{"compound": "hexagonal Mg₃ZnO₄", "space_group": "No. 187", "system": "under uniaxial strain of +2% in the [112̄0] direction", "method": "PBEsol", "lowest optical phonon frequency at Γ (imaginary shown as negative) [1/cm]": 149.0, "Tr(κL)/3 at room temperature [W/(m K)]": 27.73, "κph(300 K) perpendicular to the c axis [W/(m K)]": 25.81, "c-axis lattice thermal conductivity at room temperature [W/(m K)]": 31.59, "directionally averaged lattice thermal conductivity at room temperature without isotope scattering [W/(m K)]": 28.78}
{"compound": "tetragonal LiY₂Ag", "space_group": "No. 123", "method": "PET-MAD-S 1.6 (machine-learned potential)", "volume [Å³ per atom]": 24.6}
{"compound": "tetragonal MgCuZn₂", "space_group": "No. 139", "method": "r2SCAN", "ab-plane ρ × λ [10⁻¹⁶ Ω m²]": 9.592, "ρλ along the c-axis [10⁻¹⁶ Ω m²]": 12.11}
{"compound": "tetragonal PdCuMg₂", "space_group": "No. 123", "method": "r2SCAN", "ρ_calc [g cm⁻³]": 5.854, "avg. NN distance rNN [Å]": 2.721, "lattice parameter along the a axis [Å]": 4.466, "lattice parameter c [Å]": 3.109, "average of the 12 shortest interatomic distances from the Mg site [Å]": 2.858}
{"compound": "rhombohedral TlBiF₄", "space_group": "No. 166", "method": "PBEsol", "lowest optical phonon frequency at Γ (imaginary shown as negative) [1/cm]": 34.30, "mean electronic dielectric constant ε∞": 3.378, "mean long-wavelength refractive index": 1.838, "optical anisotropy Δn (ne − no)": 0.008}
{"compound": "tetragonal BaRhIrSn₂", "space_group": "No. 119", "method": "SG4", "remark": "without LO-TO splitting", "highest phonon wavenumber at q = 0 (without LO–TO splitting) [1/cm]": 219}
{"compound": "monoclinic RbNaGe₂H₆", "space_group": "No. 6", "system": "in the unit cell of KNaGe₂H₆", "method": "SCAN0", "computed bandgap energy [eV]": 3.76}
{"compound": "HfZr3Hg2", "space_group": "P4mm", "method": "optB88-vdW", "D(E) averaged from about 0.2 eV below to about 0.2 eV above EF [states/eV per atom]": 1.012}
{"compound": "orthorhombic Mo₂Ru₂CN", "space_group": "No. 44", "method": "HSE06", "computed bandgap energy [eV]": 0.00}
{"compound": "cubic Cs₂LiWF₆", "space_group": "No. 225", "method": "PBEsol", "remark": "without LO-TO splitting", "highest phonon wavenumber at q = 0 (without LO–TO splitting) [1/cm]": 498}
{"compound": "CrB-type niobium monoboride", "method": "PBEsol", "D(E) averaged from about 0.2 eV below to about 0.2 eV above EF [states/eV per atom]": 0.236, "average Fermi velocity [10⁵ m/s]": 6.020}
{"compound": "tetragonal Ti₄WIr₃", "space_group": "No. 139", "method": "PBEsol", "resistivity ρ at 300 K [μΩ·cm]": 27.8}
{"compound": "rhombohedral W₂NiAl₃", "space_group": "No. 166", "system": "under uniaxial strain of -1.5% in the [0001] direction", "method": "PBEsol", "volume [Å³ per atom]": 13.4}
{"compound": "InGa4BP6", "space_group": "P3m1", "method": "PBEsol", "c33 [GPa]": 194.8, "c44 [GPa]": 44.55, "Poisson's ratio (Hill)": 0.261, "empirically estimated Vickers hardness [GPa]": 7.441, "longitudinal sound speed in the polycrystalline material [km s⁻¹]": 6.029, "isotropic aggregate VS [km s⁻¹]": 3.429}
{"compound": "orthorhombic MgTaPt₂", "space_group": "No. 25", "method": "MS2", "D(E) averaged from about 0.2 eV below to about 0.2 eV above EF [states/eV per atom]": 0.535, "average Fermi velocity [10⁵ m/s]": 5.215}
{"compound": "trigonal Y₃PdIn₂", "space_group": "No. 164", "method": "PBEsol", "volume [Å³ per atom]": 24.1}
{"compound": "Zr2PdAl2", "space_group": "P4/mbm", "method": "PBEsol", "remark": "doubtful: the cell is unstable against strain in DFT", "c11 [GPa]": 14.10, "c12 [GPa]": 288.8, "c13 [GPa]": 89.95, "c33 [GPa]": 186.0, "c44 [GPa]": 97.45}
{"compound": "monoclinic Na₂CaHfTe₄", "space_group": "No. 10", "system": "P = 8 GPa", "method": "PET-MAD-S 1.6 (machine-learned potential)", "volume [Å³ per atom]": 25.5}
{"compound": "Ru2N", "space_group": "Pnnm", "method": "HSE06", "computed bandgap energy [eV]": 0.00}
{"compound": "rhombohedral In₃Al₂As₅", "space_group": "No. 160", "system": "P = 3 GPa", "method": "SevenNet-l3i5+D3(BJ) (machine-learned potential)", "remark": "without LO-TO splitting", "highest phonon wavenumber at q = 0 (without LO–TO splitting) [1/cm]": 361}
{"compound": "hexagonal Cu₆ZnAl", "space_group": "No. 187", "method": "PET-OMAD-S (machine-learned potential)", "ΔHf [eV per atom]": -0.14}
{"compound": "monoclinic HfSn₂PtS₈", "space_group": "No. 12", "method": "PET-OMAD-S (machine-learned potential)", "lowest optical phonon frequency at Γ (imaginary shown as negative) [1/cm]": -42.78}
{"compound": "orthorhombic La₃TaO₇", "space_group": "No. 20", "measured": "La3TaO7 (orthorhombic weberite, Cmcm): band gap 4.6 eV", "method": "GW (G0W0 from PBEsol)", "computed minimum vertical band gap [eV]": 5.590}
{"compound": "B3As2Bi", "space_group": "P3m1", "method": "HSE06", "computed minimum vertical band gap [eV]": 1.432}